r2SCAN predicts that Ti2Fe3Ge [P63/mmc] has a mean atoms-in-molecules (AIM) basin volume for Ti of 10.8 Å^3, a mean atoms-in-molecules (AIM) basin volume for Fe of 13.9 Å^3 and a mean atoms-in-molecules (AIM) basin volume for Ge of 17.1 Å^3.
r2SCAN predicts that Sc4GeAs2Se [P2/m] (remark: metallic, and in good metals electrons carry most of the heat) has a Pugh's ratio B/G of 1.58, a longitudinal sound velocity v_L of 5.76 km/s, a transverse speed of sound of 3.38 km/s, a mean sound speed of 3.74 km/s, a θ_Debye of 406 K and a minimum lattice thermal conductivity κ_min of 0.93 W/(m K).
r2SCAN predicts that HfTi5Fe4 [P4/mmm] has an absorption cross section per unit volume of a small sphere in water from 400 to 700 nm of 7.9 μm²/μm³ and an absorption cross section per unit volume of a small sphere in water from 700 to 1350 nm of 3.5 μm²/μm³.
r²SCAN+rVV10 predicts that N2S3O5 [P21/c] has an energy above the convex hull of 207 meV/atom, a cohesion energy of 3.91 eV atom⁻¹ and a mass per unit volume of 2.44 g/cm3.
r²SCAN+rVV10 gives stannous thiocyanate [P-1] a bulk modulus K of 16 GPa.
r2SCAN gives Sc2Mg2Hf3 [Cmmm] a resistivity–mean free path product along the worst axis of 40.3 ×10⁻¹⁶ Ω m².
r²SCAN+U predicts that Ba3Mn2Ge4O14 [C2] has a hydrostatic pressure coefficient of the energy gap of 10.4 meV/GPa, a calculated bandgap volume deformation potential α_V of -0.96 eV, a calculated V(∂E_g^dir/∂V) of -0.89 eV, a volume scaling exponent of the magnetic moment of 0.12 and a bulk modulus of 92.6 GPa.
r2SCAN gives MnCu2Au2 [C2/m] a magnetization of 0.67 T and a spin polarization at the Fermi level of -8 %.